Computed values

We ran HSE on Mn2Fe2Co3Ni9 (No. 25) and found that its density of states within about 0.4 eV of the Fermi level is 0.253 states/eV per atom, its spin polarisation near the Fermi level is -24.26 % and its largest spin moment on one atom is 3.989 μB.
We ran BEEF-vdW on BaZrF6(110) surface (No. 67) (15.8 Å film) (remark: doubtful: it includes the strain energy of another functional's geometry) and found that its surface energy is 0.26 J/m².